formula	space group	functional	remark	energy of mixing from GaP and BP in the P42/mnm structure [meV/atom]
orthorhombic GaB3P4	Amm2	PBEsol+D3	doubtful: it includes the strain energy of another functional's geometry	198.9